DFT results

Q: What does DFT-r2SCAN give for the La4 Rh1 Sn4(001) surface (No. 12)?
A: The surface energy γ is 0.77 J/m^2.